{"compound": "kagome FeGe", "system": "transition: Néel", "method": "PBE force theorem, mean field", "MFA Néel temperature from force-theorem Jij [K]": 803}
{"compound": "Rb2Cr3S4", "space_group": "Cm, monoclinic", "system": "transition: Néel", "method": "PBE force theorem, mean field", "MFA Néel temperature from force-theorem Jij [K]": 919}
{"compound": "FeBrF2", "space_group": "P4/nmm, tetragonal", "system": "transition: Néel", "method": "PBE force theorem, mean field", "MFA Néel temperature from force-theorem Jij [K]": 911}
{"compound": "hematite (Fe2O3)", "system": "transition: Néel", "method": "PBE force theorem, mean field", "MFA Néel temperature from force-theorem Jij [K]": 1841}
{"compound": "CsCr3S3", "space_group": "P6_3/m, hexagonal", "system": "transition: Néel", "method": "PBE force theorem, mean field", "MFA Néel temperature from force-theorem Jij [K]": 868}
{"compound": "CsMnCl4", "space_group": "P4/mbm, tetragonal", "system": "transition: Néel", "method": "PBE force theorem, mean field", "MFA Néel temperature from force-theorem Jij [K]": 310}
{"compound": "Fe2Ga9", "space_group": "I4/mmm, tetragonal", "system": "transition: Néel", "method": "PBE force theorem, mean field", "MFA Néel temperature from force-theorem Jij [K]": 332}
{"compound": "Mn5Co2PtAs2", "space_group": "P4_2/mmc, tetragonal", "system": "transition: Néel", "method": "PBE force theorem, mean field", "MFA Néel temperature from force-theorem Jij [K]": 1154}
{"compound": "FeGeP2", "space_group": "I-42d, tetragonal", "system": "transition: Néel", "method": "PBE force theorem, mean field", "MFA Néel temperature from force-theorem Jij [K]": 975}
{"compound": "CsVF3", "space_group": "P6_3/mmc, hexagonal", "system": "transition: Néel", "method": "PBE force theorem, mean field", "MFA Néel temperature from force-theorem Jij [K]": 657}